Computed values

Calculations on EtCOOH adsorbed on bare Ir(111) (molecularly adsorbed at 0.98 per nm²) with r2SCAN+rVV10 yield a shortest bond from adsorbate O to surface Ir of 2.13 Å, a largest change in C-O bond length on adsorption of -0.051 Å and a largest change in O-H bond length on adsorption of 0.034 Å.